| formula | space group | theory | result |
|---|---|---|---|
| PbThI6 | R3 | rev-vdW-DF2 | formation enthalpy -0.99 eV per atom |
| Li-Ni-Zn-Ga compound Li2NiZnGa2 | P-3m1 | r2SCAN | shear modulus 48 GPa; tensile modulus 120 GPa |